DFT results

compound; method; remark; distance to the nearest Cu atom (at the step's foot) [Å]; Bader charge (at the step's foot) [e]; magnitude of its Hirshfeld spin moment (at the step's foot) [μB]
single Cu adatom at a close-packed step on Cu(100) with Ti in every other edge site; DFT (PBEsol); the added element's arrangement is assumed; 2.38; -0.07; 0.01